Simulation summary

Compound, Case, Method, Remark, Result
bare TiN (100) substrate, "C atom (in C9H24N3Zr; bonded to 2 H, N and C; C-N 1.47 Å, C-C 1.52 Å) of the adsorbed product of the step Zr(NEtMe)4 → Zr(NEtMe)3* + NEtMe*, coverage 0.86 per nm²", PBEsol ΔSCF on r²SCAN+rVV10 geometries, not checked against measurements; the product may have lower forms; the hole is probably overscreened in this small cell, "core-level C 1s binding-energy shift (relative to C bonded to 2 H, N and C in gaseous Zr(NEtMe)4, after adding the adsorbate-free surface's work function) -1.20 eV"
"bare Si0.5Ge0.5(100), with buckled dimers (p(2×2))", "C atom (bonded to 2 H and C, and to Si of the surface) of intact adsorbed C2H4, coverage 0.82 per nm²", r²SCAN ΔSCF on r²SCAN+rVV10 geometries, not checked against measurements; one random arrangement of the alloy, "C 1s XPS chemical shift referenced to the C atom bonded to C and 2 H in the free C2H4 molecule -2.09 eV; initial-state contribution to the C 1s core-level shift relative to C bonded to 2 H and C in gas-phase C2H4 0.59 eV; relaxation contribution to the C 1s chemical shift, referenced to carbon bonded to 2 H and one C in the free C2H4 molecule -2.68 eV"
amorphous HfO2 with 6.7 OH per nm², "C atom (in C5HF6O2; bonded to O and 2 C; one of 2 alike) of reacted hexafluoroacetylacetone (enol) (split into C5HF6O2 (on Hf) and H (on O)), coverage 0.84 per nm²", HSE06 ΔSCF on r²SCAN+rVV10 geometries, "not checked against measurements; one small patch, and a learned potential made the glass; other products may be lower; less sure, as electrons probably drifted into a level that the hole pulls down", "core-level C 1s binding-energy shift (relative to C bonded to O and 2 C in gaseous Hhfac, a mean over 2 such atoms) -2.35 eV"
α-cristobalite SiO2(101) slab with single (Q3) silanols at a coverage of 4.9 nm⁻², "C atom (in C6H16HfN2; bonded to 3 H and N; one of 2 alike) of the adsorbed product of the step O-H* + O-Hf(NEtMe)3* → (O)2Hf(NEtMe)2* + HNEtMe (earlier: Hf(NEtMe)4 binds at O-H and loses NEtMe as HNEtMe), coverage 0.61 per nm²", HSE06 ΔSCF on r²SCAN+rVV10 geometries, not checked against measurements; the product may have lower forms, "C 1s core-level shift (CLS) vs. C bonded to 3 H and N in gas-phase TEMAH, averaged over 4 such atoms 0.43 eV"